First-principles data

With MS2, we obtain for HfZrO4 (I41/a) an enthalpy of formation of -3.66 eV atom⁻¹.

Calculations on Al2CuNiRu2 (P4mm) (ε_[100] = +1%, uniaxial) with DFT (PBEsol) yield a V/N of 12.5 Å³ per atom.

With SOGGA, we obtain for NiPt4Mn3 (Cmmm) (ε_[100] = +3.6%, uniaxial) an average DOS within approximately ±0.4 eV of the Fermi level of 0.889 states/eV per atom and a largest on-site spin moment of 3.512 μB.

With r²SCAN-L, we obtain for Ag3GeS4 (Pmn21) (-1% uniaxial strain along [001]) an average DOS within approximately ±0.4 eV of the Fermi level of 0.634 states/eV per atom.

With DFT (PBEsol), we obtain for In2Ga3N5 (R3m) (+1% uniaxial strain along [11-20], other dimensions held) an energy difference ΔE with respect to the unstrained lattice of 1.097 meV atom⁻¹ and a longitudinal stress in uniaxial tension (+) or compression (−) of 2.688 GPa.

With r2SCAN meta-GGA, we obtain for CuInCaS3 (Cmcm) a theoretical density of 4.405 g cm⁻³, a mean nearest-neighbour (NN) spacing of 2.458 Å, an a of 3.791 Å, a unit-cell parameter b of 12.33 Å, a c-axis lattice parameter of 10.15 Å and a ⟨dNN⟩ (In site, 6-fold coordination) of 2.662 Å.

Calculations on Mo2CdCaO8 (I-4) (in the unit cell of SrCaMo2O8) with DFT (PBEsol) yield an electron effective mass of 1.00 m0.

Calculations on Ti2CoCu (I4/mmm) with DFT (PBEsol) yield an elastic constant C13 of 137.3 GPa, an elastic constant C33 of 182.8 GPa, an elastic constant C44 of 77.65 GPa, a largest on-site spin moment of 0.340 μB, a ν (Hill average) of 0.353 and a longitudinal sound velocity vl (polycrystalline) of 5.671 km s⁻¹.